First-principles data

| Crystal | System | Theory | ¹³C hyperfine A-tensor eigenvalue closest to zero [MHz] | A(¹³C) principal value (second largest in magnitude) [MHz] | ¹³C hyperfine principal value A_zz (largest in magnitude) [MHz] | Core spin-polarisation contribution to the ¹³C Fermi contact term [MHz] |
|---|---|---|---|---|---|---|
| cubic diamond (C) | O_{C}–N_{C} pair, charge 0, spin 1/2, about Cs symmetry, nucleus: C with 3 C at 1.47 to 1.49 Å, with the most spin | HSE06 | 99.0 | 99.1 | 331 | -92.7 |